Simulation summary

| compound | system | functional | remark | electronic energy difference (singlet minus triplet) [eV] |
|---|---|---|---|---|
| gaseous Rh(OMe) | name: methoxorhodium | r2SCAN-D4//ωB97X-D3(BJ) | the singlet is spin-contaminated, so the true gap may differ much | 0.27 |